First-principles data

We ran DFT (PBEsol) on a copper-for-cadmium substitution (next to 1 S and 3 Se) in HgCd2S2Se [P3m1, no. 156] (1/8 substitution) and found that its calculated energy gap between occupied and unoccupied states is 0.000 eV.
When a neutral tellurium-on-antimony antisite defect in Sb2Te3 [R-3m, no. 166] (35-atom simulation cell, -1% equibiaxial strain parallel to (0001)) is calculated with PBE+D3(BJ), the calculated energy gap between occupied and unoccupied states is 0.000 eV.
When a neutral zirconium interstitial in Hf2ZrS4Se2 [C2/m, no. 12] (27 atoms/cell) is calculated with PBE+D3(BJ), the calculated energy gap between occupied and unoccupied states is 0.000 eV.
When a bismuth-for-selenium substitution (site 1 of 4) in ordered InSe0.5S0.5 [P3m1, no. 156] (dopant: Bi, 25%) is calculated with PBE+D3, the calculated energy gap between occupied and unoccupied states is 0.000 eV.
We ran revPBE on a neutral vacant mercury site (site 1 of 2) in cadmium mercury selenide CdHg2Se3 [P3m1, no. 156] (24 atoms/cell) and found that its calculated energy gap between occupied and unoccupied states is 0.000 eV.
We ran PBE+D3(BJ) on a neutral vacant selenium site (site 5 of 6) in ordered W0.25Mo0.75S0.5Se1.5 [Cm, no. 8] (24 atoms/cell) and found that its calculated energy gap between occupied and unoccupied states is 0.186 eV.
When an arsenic-for-selenium substitution (site 5 of 8) in ordered Hg0.375Zn0.625Se [Pm, no. 6] (dopant: As, 12.5%) is calculated with DFT (PBE), the calculated energy gap between occupied and unoccupied states is 0.000 eV.
We ran r2SCAN+rVV10 on an iron-for-titanium substitution (6-fold site) in ordered Ba0.5Sr0.5TiO3 [P4mm, no. 99] (1/6 substitution) and found that its calculated energy gap between occupied and unoccupied states is 0.000 eV.
We ran DFT (PBE) on a tin-for-gallium substitution in chalcopyrite CuGaSe2 (1/8 substitution) and found that its calculated energy gap between occupied and unoccupied states is 0.000 eV.
We ran DFT (PBEsol) on an oxygen-for-nitrogen substitution (site 6 of 6) in indium gallium aluminum nitride In2Ga3AlN6 [P3m1, no. 156] (1/24 substitution) and found that its calculated energy gap between occupied and unoccupied states is 0.000 eV.
When a neutral sulfur-on-gallium antisite defect (next to 1 Ga and 3 Se) in ordered In0.25Ga0.75Se0.75S0.25 [P3m1, no. 156] (32 atoms/cell) is calculated with PBE+D3, the calculated energy gap between occupied and unoccupied states is 0.096 eV.
When a silver-for-gold substitution (2-fold site) in gold phosphide Au2P3 [C2/m, no. 12] (1/12 substitution) is calculated with mBJ, the calculated energy gap between occupied and unoccupied states is 0.122 eV.